Computed values

r2SCAN+rVV10 gives the ligand transfer F* + HCl → Cl* + HF, which hands Cl to a top Hf atom (originally bonded to 5 F and 1 O) on amorphous HfO<sub>2</sub> with 6.7 F/nm² (1.19 nm² cell) (remark: one patch of a glass that a learned potential made; the surface is metastable, as it has a lower form) a r(Cl-Hf) at the TS, bond formed of 2.72 Å, a r(H-F) at the TS, bond formed of 1.34 Å, a H-Cl separation at the saddle point (bond broken in the reaction) of 1.42 Å, a F-Hf separation at the saddle point (bond broken in the reaction) of 2.07 Å and a lower bound for the TS imaginary mode (magnitude) of 257 cm-1. r2SCAN+rVV10 gives the ligand transfer F* + AlCl(CH3)2 → Cl* + AlF(CH3)2, which hands Cl to the added Hf atom (originally bonded to 6 F) on HfF4(100) with one added HfF4 unit (1.52 nm² cell) a r(Cl-Hf) at the TS, bond formed of 2.41 Å, a r(Al-F) at the TS, bond formed of 1.78 Å, an Al-Cl separation at the saddle point (bond broken in the reaction) of 2.93 Å, a F-Hf separation at the saddle point (bond broken in the reaction) of 2.09 Å and a lower bound for the TS imaginary mode (magnitude) of 90 cm-1.